DFT results

compound	system	functional	remark	energy of the heaped or upright form less the flat-lying form [eV]
6-atom Sn cluster on the bare TiN(100) surface	unreacted with the surface	r2SCAN+rVV10	this method missed its lab check; a larger cell may hold a lower, longer shape	-0.20
α-MoO3(010)-supported W_4 cluster (bare support)	unreacted with the surface	rev-vdW-DF2	the same calculation in r2SCAN+rVV10 missed its lab check; an atom lies within the surface; a larger cell may hold a lower, longer shape; rests on an intact structure that is metastable against reacting with the surface; the flat form isn't level	-0.34
Co_6 cluster adsorbed on Pt(111)	unreacted with the surface	RPBE	the same calculation in r2SCAN+rVV10 missed its lab check	0.51
Rh_2 supported on CH3-passivated Si(111), every top-layer Si atom capped by a single CH3	unreacted with the surface	r2SCAN+rVV10	this method missed its lab check; may include a change of the surface itself; a lower flat form between the capping groups may have been missed; rests on an intact structure that is metastable against reacting with the surface	-1.27
ruthenium cluster (n = 6) on a monolayer MoS2 support	unreacted with the surface	rev-vdW-DF2	the same calculation in r2SCAN+rVV10 missed its lab check; its magnetic state differs between methods; the flat form isn't level	-1.39
adsorbed Cu cluster of 2 atoms on fluorinated alpha-Al2O3 (0001) having 15.3 F/nm² in bridging positions	unreacted with the surface	r2SCAN+rVV10	this method missed its lab check	-0.16
a 3-atom W cluster on θ-TaN(0001), with a full layer of NH in the places of the next N	unreacted with the surface	r2SCAN+rVV10	this method missed its lab check; rests on an intact structure that is metastable against reacting with the surface; the slab's magnetism may be an artefact; an idealized termination	-2.74
Cu cluster of 4 atoms on β-Si3N4(10-10) carrying 4.5 NH2/nm² and 4.5 NH/nm²	unreacted with the surface	rev-vdW-DF2	the same calculation in r2SCAN+rVV10 missed its lab check; may include a change of the surface itself; an atom lies within the surface	0.14
Rh_5 adsorbed on Cl-covered α-cristobalite SiO2(101) (4.9 Cl/nm²)	unreacted with the surface	r2SCAN+rVV10	this method missed its lab check; may include a change of the surface itself; rests on an intact structure that is metastable against reacting with the surface; the flat form isn't level	-1.86
Pd_5 cluster adsorbed on Ru(0001)	unreacted with the surface	DFT-PBEsol	the same calculation in r2SCAN+rVV10 missed its lab check	1.44
a 2-atom Pt cluster on bare ZrN(100)	unreacted with the surface	DFT-PBEsol	the same calculation in r2SCAN+rVV10 missed its lab check	0.69
Pd_6 cluster adsorbed on Cu(100)	unreacted with the surface	RPBE	the same calculation in r2SCAN+rVV10 missed its lab check; a larger cell may hold a lower, longer shape	0.80
Zn_6 cluster on the clean m-HfO2(-111) surface	unreacted with the surface	r2SCAN+rVV10	this method missed its lab check	0.11
3-atom Cu cluster on bare hexagonal La2O3(0001)	unreacted with the surface	rev-vdW-DF2	the same calculation in r2SCAN+rVV10 missed its lab check	0.29
Cu_6 cluster adsorbed on Ag(111)	unreacted with the surface	r2SCAN+rVV10	this method missed its lab check	0.12
a 6-atom Mg cluster on monolayer WSe2	unreacted with the surface	HSE06+D3(BJ)//r2SCAN+rVV10	the same calculation in r2SCAN+rVV10 missed its lab check; rests on an intact structure that is metastable against reacting with the surface	0.42
6-atom Ag cluster on the bare TiC(100) surface	unreacted with the surface	RPBE	the same calculation in r2SCAN+rVV10 missed its lab check	-0.47
Cu_3 cluster adsorbed on Al(111)	unreacted with the surface	r2SCAN+rVV10	this method missed its lab check	1.32
5-atom Rh cluster on the bare GaN(10-10) surface	unreacted with the surface	rev-vdW-DF2	the same calculation in r2SCAN+rVV10 missed its lab check; a larger cell may hold a lower, longer shape	0.36
a 3-atom Ir cluster on monolayer MoSe2	unreacted with the surface	rev-vdW-DF2	the same calculation in r2SCAN+rVV10 missed its lab check; the flat form isn't level	-0.60
Sn_6 cluster adsorbed on Ta(110)	unreacted with the surface	RPBE	the same calculation in r2SCAN+rVV10 missed its lab check	0.95
a 4-atom Rh cluster on bare wurtzite ZnO(10-10)	unreacted with the surface	HSE06+D3(BJ)//r2SCAN+rVV10	the same calculation in r2SCAN+rVV10 missed its lab check; its magnetic state differs between methods; the flat form isn't level	-0.28
a 5-atom Sn cluster on Mo(110)	unreacted with the surface	r2SCAN+rVV10	this method missed its lab check	1.27
a 6-atom Ag cluster on monolayer h-BN	unreacted with the surface	RPA@PBEsol//r2SCAN+rVV10	not checked against measurements; its convergence wasn't tested	0.19
3-atom Ru cluster on the bare RuO2(110) surface	unreacted with the surface	r2SCAN+rVV10	this method missed its lab check; rests on an intact structure that is metastable against reacting with the surface; the slab's magnetism may be an artefact; the heaped form may be barely stable, or a saddle	1.25
adsorbed rhenium cluster of 4 atoms on graphene	unreacted with the surface	r2SCAN+rVV10	this method missed its lab check	-0.64
cobalt cluster (n = 2) on a monolayer WS2 support	unreacted with the surface	rev-vdW-DF2	the same calculation in r2SCAN+rVV10 missed its lab check; rests on an intact structure that is metastable against reacting with the surface	0.81
Au_6 on clean tetragonal W2N(001) (β-Mo2N structure)	unreacted with the surface	RPBE	the same calculation in r2SCAN+rVV10 missed its lab check; the surface is metastable, as it has a lower form; the flat form isn't level	1.22
Mo_6 cluster adsorbed on Rh(111)	unreacted with the surface	RPBE	the same calculation in r2SCAN+rVV10 missed its lab check	0.61
4-atom Mo cluster on the bare RuAl(110) surface	unreacted with the surface	r2SCAN+rVV10	this method missed its lab check; the slab's magnetism may be an artefact	1.84
4-atom Ag cluster on the bare MgO(100) surface	unreacted with the surface	HSE06+D3(BJ)//r2SCAN+rVV10	the same calculation in r2SCAN+rVV10 missed its lab check	0.16